Computed values

amorphous In-Ga-Zn oxide (In:Ga:Zn = 2:1:2), Ga atom (with a share of the trapped electrons; neighbours O at 1.91, 1.96 and 1.99 Å; nearest metal Ga at 2.54 Å; 1.62 Å from the defect) at an O vacancy (charge 0; the missing O was bonded to 1 In and 2 Ga; nearest metals Ga at 1.6 Å, Ga at 1.6 Å, In at 2.7 Å, Ga at 3.2 Å and Zn at 3.3 Å) by r2SCAN (remark: a learned potential made the glass) -> s-electron gain inside the atomic sphere vs. the same atom with no defect 0.09